First-principles data

crystal	case	theory	remark	result
clean (0001)-oriented α-Al2O3 surface	surface Al atom (bonded to 3 O, and to S of the adsorbate; 0.6 Å above the adsorbate-free surface's top heavy atom) beside reacted H2S (split into SH (on Al) and H (on O)), surface coverage 0.73 nm⁻²	HSE06 ΔSCF on r2SCAN+rVV10 geometries	its lab check passed, but had no case like this; other products may be lower	Al 2p3/2 binding energy shift relative to the substrate peak -0.25 eV
bare NiAl(110)	surface Al atom (bonded to 6 Ni and 4 Al, and to I of the adsorbate; 0.1 Å above the adsorbate-free surface's top heavy atom; one of 2 alike) beside intact adsorbed TiI4, coverage 1.08 per nm²	r2SCAN ΔSCF on r2SCAN+rVV10 geometries	its lab check passed, but had no case like this; at best metastable, as a reacted form is lower	Al 2p3/2 binding energy shift relative to the substrate peak 0.27 eV; Al 2p3/2 XPS shift due to initial-state effects, measured from the substrate's own peak 0.47 eV; ΔBE_final(Al 2p3/2) vs. substrate peak -0.20 eV